Simulation summary

Q: What does r²SCAN give for AgSiSb [R3m, #160]?
A: The harmonic average of the effective mass of holes over crystal directions is 0.215 m_0.

Q: What does r²SCAN give for Rb2NaLiBr4 [P4mm]?
A: The harmonic average of the effective mass of holes over crystal directions is 1.011 m_0 and the max. Γ phonon freq. (computed cell) is 337.9 cm^-1.